## NaMgAlF₆ in I4̄
r²SCAN results
volume: 11.5 Å³/atom

## CsGaO₂ in C2/c
r²SCAN results
volume: 21.6 Å³/atom